Simulation summary

- Y6Zn4GaSn intermetallic in No. 12: r2SCAN meta-GGA density ρ 5.831 g/cm^3, average nearest-neighbor distance 3.010 Å, lattice parameter along the a axis 15.29 Å, b-axis lattice constant 5.083 Å, cell length c 8.802 Å, lattice angle β of the conventional cell 125.0 °